r2SCAN ΔSCF on r2SCAN+rVV10 geometries run on am-HfO2 with a surface OH concentration of 6.7 per nm², surface Hf atom (bonded to 6 O, and to O of the adsorbate; 3.1 Å below the adsorbate-free surface's top heavy atom) beside the adsorbed product of the step O-HfCl3* + H2O → O-HfCl2(OH)* + HCl (earlier: HfCl4 binds at O-H and loses Cl as HCl), coverage 0.84 × 10¹⁴ cm⁻² (remark: its lab check passed, but had no case like this; one small patch, and a learned potential made the glass; the product may have lower forms; less sure for a transition metal in a compound) finished: Hf 4f7/2 core-level shift with respect to the substrate line = 0.61 eV, initial-state contribution to the Hf 4f7/2 core-level shift relative to the substrate peak = 0.50 eV, final-state (screening) contribution to the Hf 4f7/2 binding energy shift from the substrate line = 0.11 eV